Computed values

compound	system	functional	remark	thermodynamic threshold (T = 0 K) [eV]
gas-phase dissociative electron attachment e⁻ + GeMe3(SiCl3) → GeMe3⁻ + SiCl3	-	PBE0-D3(BJ)//ωB97X-D3(BJ)	not checked against measurements	2.18
gas-phase dissociative ionization e⁻ + RuCpH(CO)2 → RuCp(CO)2 + H⁺ + 2 e⁻	-	r2SCAN-D4//ωB97X-D3(BJ)	not checked against measurements	16.73
dissociative ionization of gaseous HCNH to NH⁺ + CH + 2e⁻ by electron impact	parent molecule: iminomethyl radical	PBE0-D3(BJ)//ωB97X-D3(BJ)	not checked against measurements; a ground state's spin is unsure	20.81
the gas-phase dissociative ionization e⁻ + NEtMe → C2H5⁺ + NMe + 2 e⁻	parent molecule: ethylmethylaminyl radical	ωB97M-V//ωB97X-D3(BJ)	not checked against measurements	11.09
gas-phase dissociative electron attachment e⁻ + AlMe3(py) → AlMe2(py)⁻ + CH3	py: pyridine	ωB97M-V//ωB97X-D3(BJ)	not checked against measurements; a ground state's spin is unsure; spin-contaminated	2.91
Pd(CO)2⁻ formation through loss of neutral CO in DEA to gaseous Pd(CO)3	-	ωB97M-V//ωB97X-D3(BJ)	not checked against measurements	0.28
appearance of F⁺ from gaseous MoF4(OH) under electron impact (co-products: MoF3(OH) + 2 e⁻)	-	CCSD(T)//ωB97X-D3(BJ)	not checked against measurements; some of this molecule's thresholds have a large triples correction	21.66
the gas-phase dissociative ionization e⁻ + InCp → In + Cp⁺ + 2 e⁻	-	B2GP-PLYP-D3(BJ)//ωB97X-D3(BJ)	not checked against measurements	11.52
gas-phase dissociative ionization e⁻ + TaF5(NCMe) → TaF4(NCMe)⁺ + F + 2 e⁻	NCMe: acetonitrile	r2SCAN-D4//ωB97X-D3(BJ)	not checked against measurements	12.25
gas-phase ion-pair formation e⁻ + GeMe3(OH) → GeMe3⁺ + OH⁻ + e⁻	-	r2SCAN-D4//ωB97X-D3(BJ)	not checked against measurements	9.14
gas-phase dissociative electron attachment e⁻ + AsCl2(NHMe) → AsCl2 + NHMe⁻	-	ωB97M-V//ωB97X-D3(BJ)	not checked against measurements	2.38
the gas-phase dissociative electron attachment e⁻ + Ru(CO)3(tBu-dad) → Ru(CO)3 + tBu-dad⁻	tBu-dad: 1,4-di-tert-butyl-1,4-diazabutadiene	B2GP-PLYP-D3(BJ)//ωB97X-D3(BJ)	not checked against measurements; spin-contaminated	2.47